Calculated properties

When BaHOBr (P6_3mc, No. 186) is calculated with optB88-vdW, the energy of formation is -2.31 eV per atom.

We ran DFT (PBEsol) on MgTi2Zr (P4mm, No. 99) and found that its energy of formation is 0.03 eV per atom.

We ran DFT (PBEsol) on Nb2AuC (R3m, No. 160) and found that its energy of formation is -0.46 eV per atom.

We ran r2SCAN+D3(BJ) on Ga2Al2As3Sb (Cmm2, No. 35) (remark: doubtful: it includes the strain energy of another functional's geometry) and found that its energy of formation is -0.42 eV per atom.

We ran DFT-LDA on HfSn2S5Se (P3m1) (remark: doubtful: it includes the strain energy of another functional's geometry) and found that its energy of formation is -0.83 eV per atom.

We ran TPSS on IrRhIn2 (Fm-3m, No. 225) and found that its energy of formation is -0.27 eV per atom.

When Cu2ZnHfSe4 (I-4, No. 82) is calculated with PET-OMAD-S (machine-learned potential), the energy of formation is -0.58 eV per atom.

We ran DFT (PBEsol) on AgAu5S2F4 (C2/m, No. 12) and found that its energy of formation is -0.37 eV per atom.

When YZnAs (P-6m2, No. 187) is calculated with SCAN (remark: doubtful: it includes the strain energy of another functional's geometry), the energy of formation is -0.85 eV per atom.

When Cr2Ir (Fd-3m, No. 227) is calculated with RPA@r2SCAN (remark: doubtful: it includes the strain energy of another functional's geometry), the energy of formation is -0.07 eV per atom.

We ran rVV10 on Pt3Se4S2 (C2/m, No. 12) and found that its energy of formation is -0.39 eV per atom.

When BaGa2Ge2 (I4/mmm) is calculated with DFT (PBEsol), the energy of formation is -0.40 eV per atom.

We ran PET-OMAD-S (machine-learned potential) on B4AlN2As3 (R3m, No. 160) and found that its energy of formation is -0.23 eV per atom.

When PdWP2 (P6_3/mmc, No. 194) is calculated with DFT (PBEsol), the energy of formation is -0.46 eV per atom.

We ran vdW-DF3-opt2 on NaAgIn2S4 (I-4, No. 82) and found that its energy of formation is -0.72 eV per atom.

We ran MACE-MPA-0+D3(BJ) (machine-learned potential) on NaAgGa2S4 (I-4) and found that its energy of formation is -0.81 eV per atom.

When ZrRuPdGa (I-4m2) is calculated with PET-OMat-S (machine-learned potential), the energy of formation is -0.62 eV per atom.

We ran PET-OMAD-S (machine-learned potential) on Mg4SnSe5 (Immm, No. 71) and found that its energy of formation is -1.07 eV per atom.

We ran BLYP on BaGaAlS4 (P4/nbm, No. 125) and found that its energy of formation is -1.44 eV per atom.

We ran hybrid DFT (HSE06) on Ta2V2WCr (P4mm, No. 99) and found that its energy of formation is 0.13 eV per atom.

We ran SevenNet-l3i5 (machine-learned potential) on Mn6N (P-31m, No. 162) and found that its energy of formation is -0.10 eV per atom.

When Ti2NbBi (P4/mmm, No. 123) is calculated with LAK, the energy of formation is -0.05 eV per atom.

When Pb2GeSiSe8 (C2/m) is calculated with DFT (r2SCAN), the energy of formation is -0.18 eV per atom.

We ran optB86b-vdW on Cu2As (P4/nmm) and found that its energy of formation is 0.02 eV per atom.